Simulation summary

We ran PBEsol on Al₆Ni₂RhPt₃ (space group I4mm) (remark: doubtful: the cell and its end members may not have kept one structure) and found that its energy of mixing from Rh2NiAl3 and Pt2NiAl3 in the P4/mmm structure is -3.361 meV/atom.
We ran LDA on PtRhNiAl3 (space group I4/mmm) (remark: doubtful: it includes the strain energy of another functional's geometry) and found that its energy of mixing from Rh2NiAl3 and Pt2NiAl3 in the P4/mmm structure is -4.567 meV/atom.